{"compound": "the gas-phase dissociative ionization e⁻ + BMe3(NHMe2) → BMe3⁺ + HNMe2 + 2 e⁻", "method": "PBE0-D3(BJ)//ωB97X-D3(BJ)", "remark": "not checked against measurements", "thermochemical threshold Eth(0 K) [eV]": 10.35}
{"compound": "product complex of the gas-phase protonolysis RhF₆ + (CH₃)₂NNH₂ → Rh(CH₃N(CH₃)NH)F₅ + HF", "system": "quartet", "method": "PW6B95-D3(BJ)//ωB97X-D3(BJ)", "remark": "not checked against measurements", "enthalpy change from the free reactants at 298 K [kJ mol⁻¹]": -376.9}
{"compound": "ZrN", "space_group": "Fm-3m", "system": "Br trapped at a vacancy of N, Br next to 6 Zr and 12 N, including the vacancy's formation, Br taken from HBr with release of H2, removed N referred to the pure element", "method": "PBEsol on rescaled r2SCAN geometries", "remark": "not checked against measurements", "heat of solution without zero-point correction [eV]": 6.64, "ZPE-corrected solution energy (ZPE from r2SCAN) [eV]": 6.66}
{"compound": "abstraction B(CH₃)₃(g) + CF₃(g) → B(CH₂)(CH₃)₂(g) + CHF₃(g)", "method": "PW6B95-D3(BJ)//ωB97X-D3(BJ)", "remark": "the same calculation in ωB97M-V missed its lab check on activation energies", "enthalpy of the doublet transition state relative to the separated reactants at 298 K [kJ mol⁻¹]": 22.3}
{"compound": "amorphous multicomponent oxide with In, Ga and Zn cations in a mole ratio of 3:1:1", "system": "In atom (bonded to 6 O at 2.12 to 2.30 Å), defect-free, quenched sample 8", "method": "LAK on r2SCAN geometries", "remark": "such values missed their lab check, which had only other elements; a learned potential made the glass", "¹¹⁵In nuclear quadrupole coupling constant (C_Q) [MHz]": 219}
{"compound": "gas-phase dissociation YCl2(NEt2)⁻ (rearranged) → YCl(NEt2)⁻ (rearranged) + Cl", "method": "ωB97M-V//ωB97X-D3(BJ)", "remark": "not checked against measurements", "energy change on dissociation at 0 K [eV]": 5.34}
{"compound": "monoclinic O₂Zr", "system": "Nb replacing Zr paired with N replacing O, in its lowest form at each charge", "method": "DD-r2SCAN", "remark": "its two charges lie on unlike sites or axes; not checked against measurements", "ε(-/0) − Ev [eV]": 4.65, "∂(ε(0/-1) − E_VBM)/∂P [meV/GPa]": 26, "pressure dependence of the (0/-1) level depth below EC, d(EC − ET)/dP [meV/GPa]": -24}
{"compound": "wurtzite BeO", "space_group": "P63mc", "system": "Fe on Be's site", "method": "DD-RSH-CAM", "remark": "this method missed its lab check on levels", "0–0 transition energy for electron capture starting from charge state +1 [eV]": 6.57, "dFC (electron capture, initial charge state +1) [eV]": 1.16, "avg. phonon energy (e⁻ capture at q = +1) [meV]": 114, "lower-bound estimate of the Huang–Rhys parameter S for electron trapping in charge state +1": 10.2, "classical ΔEb for nonradiative electron capture at charge +1 [eV]": 6.29, "photoluminescence peak energy for radiative recombination of a conduction-band electron with the defect in charge state +1 [eV]": 5.41}
{"compound": "N2 adsorbed on Ir(111) precovered with 1.9 (EtCp) per nm²", "system": "1.61 nm² cell", "method": "rev-vdW-DF2", "shortest N–Ir bond length between adsorbate and surface [Å]": 1.90, "internal N-N bond length of the adsorbate [Å]": 1.13}
{"compound": "reaction Rh(acac)(cod)* → Rh(cyclo[CH2CH2CHCHCH2CHCHCH])(acac)* + H* on Rh(211) precovered with 5.6 CH3 per nm²", "system": "1.78 nm² cell, acac: acetylacetonate, cod: 1,5-cyclooctadiene", "method": "optB88-vdW//rev-vdW-DF2", "remark": "the same calculation in rev-vdW-DF2 missed its lab check on clean surfaces' barriers; the clean surface was searched harder than the layer; it binds differently on the clean surface", "ΔEa,app (covered − clean), with gas-phase reference states [eV]": 3.09}
{"compound": "the gas-phase abstraction IrCl(CO)3 + SiCl3 → Ir(CO)3 + SiCl4", "method": "ωB97X-D3(BJ)", "q_Hirshfeld(Ir) in product 1 [e]": -0.07, "d(Si–Cl) of the new bond in the second product [Å]": 2.02, "Mayer bond order of the second product's new silicon–chlorine bond": 1.25, "Si Hirshfeld charge (product 2) [e]": 0.34}
{"compound": "amorphous multicomponent oxide with In, Ga and Zn cations in a mole ratio of 3:2:1", "system": "Ga atom (bonded to 4 O; 2.73 Å from the defect) at interstitial H (charge +1; as a hydroxyl; nearest metals Ga at 2.4 Å, In at 2.6 Å, Ga at 2.7 Å, Ga at 2.7 Å and In at 3.2 Å)", "method": "r2SCAN meta-GGA", "remark": "such values missed their lab check; a learned potential made the glass", "C_Q(⁷¹Ga) [MHz]": -26.9, "quadrupolar asymmetry parameter ηQ": 0.55}
{"compound": "4H-CSi", "space_group": "P6₃mc", "system": "Ti replacing Si paired with a Si-on-C antisite, 4H polytype, charge -1, spin 1/2, on the quasi-cubic site of C and the quasi-cubic site of Si, about Cs symmetry, nucleus: Ti with 4 C at 1.98 to 2.36 Å and 3 Si at 2.35 to 2.64 Å, part of the defect and with the most spin", "method": "DD-PBE0 on HSE06 geometries", "Voronoi atomic spin population ρ [electrons]": 0.586}
{"compound": "wurtzite GaN", "space_group": "P63mc", "system": "As on N's site next to As on N's site, charge +1, spin 1/2, about Cs symmetry, nucleus: Ga with 3 N at 1.92 Å and 1 As at 2.34 Å, 2.34 Å from the atom with the most spin, mean of 2 alike", "method": "PBEsol on HSE06 geometries", "remark": "the isotropic part lacks core polarization", "isotropic hyperfine parameter a(⁶⁹Ga) [MHz]": 115, "dipolar hyperfine coupling T(⁶⁹Ga) (A∥ = A_iso + 2T) [MHz]": 24.5}
{"compound": "an O vacancy near the interface of orthorhombic Hf0.5Zr0.5O2(100) on amorphous Al2O3", "system": "1.9 Å into the amorphous Al2O3 from interface 2, at a site bonded to 3 Al", "method": "HSE06 hybrid DFT", "remark": "one site in one model", "total spin moment in charge state 0 [Bohr magnetons]": 0.00, "shortest distance between Al atoms on opposite sides of the vacancy, charge state 0 [Å]": 2.76}
{"compound": "the gas-phase protolysis RhCl3 + PH3 → Rh(PH2)Cl2 + HCl", "method": "PBE0-D3(BJ)//ωB97X-D3(BJ)", "remark": "the same calculation in ωB97M-V missed its lab check on activation energies; a ground state's spin is unsure", "enthalpy of activation at 298 K (triplet pathway, from separated reactants) [kJ mol⁻¹]": -85.0}
{"compound": "amorphous SiO2 with 4.1 OH per nm²", "system": "band of the twist of CH2 bonded to C and N (the lower in wavenumber of 2 such; one mode per cell) at the reacting site after the step O-H* + SiMe3(NEt2) → O-SiMe2(NEt2)* + CH4, 1.5 nm² cell", "method": "r2SCAN+rVV10", "remark": "one small patch, and a learned potential made the glass; the product may have lower forms", "portion of the band attributable to the stated motion [%]": 77}
{"compound": "hexagonal La₂O₃", "system": "La vacancy paired with F replacing O, charge -3, spin 1/2, on the O site with 4 La at a mean 2.39 Å, about Cs symmetry, nucleus: O with 4 La at 2.33 to 2.43 Å, 2.43 Å from the atom with the most spin, mean of 2 alike", "method": "r2SCAN on HSE06 geometries", "remark": "in a test radical the isotropic part was over 25% off the all-electron value", "isotropic hyperfine parameter a for ¹⁷O [MHz]": -3.95, "axial component of the ¹⁷O hyperfine tensor, (A∥ − A_iso)/2 [MHz]": -3.75}
{"compound": "Cu", "space_group": "Fm-3m", "system": "ordered alloy with Bi substituting for 1 of 16 Cu atoms, neutral Cu15Bi cell of symmetry Im-3m, in tension along [110], other stresses relaxed", "method": "r2SCAN meta-GGA", "lateral strain normal to both the tensile axis and [001] at 8.1% elongation [%]": 1.7, "lateral strain normal to both the tensile axis and [001] at 8.8% elongation [%]": 2.0, "lateral strain normal to both the tensile axis and [001] at 10% elongation [%]": 3.0}
{"compound": "(10-14)-oriented CoCl₂ surface", "system": "reaction Co* + Cl* + Hdmae(g) → Co(dmae)* + HCl(g) (dmae = 2-dimethylaminoethoxide) at a top Co atom (originally bonded to 5 Cl), 1.49 nm² cell", "method": "r2SCAN+rVV10", "remark": "not checked against measurements", "reaction energy of the ligand's uptake [eV]": -0.58}
{"compound": "zinc-blende GaAs", "space_group": "F-43m", "system": "C on As's site next to a vacancy of As, charge +1, spin 1/2, about Cs symmetry, nucleus: As with 4 Ga at 2.45 to 2.48 Å, 2.45 Å from the atom with the most spin, mean of 2 alike", "method": "HSE06 hybrid DFT", "remark": "this charge is never the stable one; the isotropic part lacks core polarization; in a test radical the isotropic part was over 25% off the all-electron value", "⁷⁵As isotropic hyperfine coupling constant a_iso [MHz]": 26.0, "⁷⁵As anisotropic HFCC (A∥ − A_iso)/2 [MHz]": 9.43}
{"compound": "hafnon (HfO₄Si)", "system": "Si-on-Hf antisite paired with a Si-on-Hf antisite, charge +1, spin 1/2, about C1 symmetry, nucleus: Hf with 8 O at 1.98 to 2.35 Å, 2.35 Å from the atom with the most spin", "method": "DD-PBE0 on HSE06 geometries", "Voronoi atomic spin population ρ [electrons]": -0.008}
{"compound": "beta-N₄Si₃", "space_group": "P6₃/m", "system": "Si-on-N antisite paired with a Si-on-N antisite, charge +1, spin 1/2, on the N site with 3 Si at a mean 1.73 Å and the N site with 3 Si at a mean 1.73 Å, about C3 symmetry, nucleus: N with 3 Si at 1.72 Å, 6.01 Å from the atom with the most spin", "method": "r2SCAN on HSE06 geometries", "remark": "this charge is never the stable one; in a test radical the isotropic part was over 25% off the all-electron value", "¹⁴N isotropic hyperfine coupling constant [MHz]": 1.02, "dipolar hyperfine coupling T of ¹⁴N (A∥ = A_iso + 2T) [MHz]": 0.20}
{"compound": "nitrogen incorporated in place of oxygen in an amorphous oxide of In, Ga and Zn in the atomic ratio 2:1:3", "system": "at an O site originally bonded to Ga at 1.86 Å, Zn at 1.95 Å, Ga at 1.95 Å", "method": "HSE06 (relaxed in HSE06)", "remark": "a learned potential made the glass; not checked against measurements, and a related check on crystals missed; the RPA puts such levels lower in energy; one site in one model; the glass itself moved as HSE06 relaxed it", "Ec − ε(-/+) [eV]": 0.53}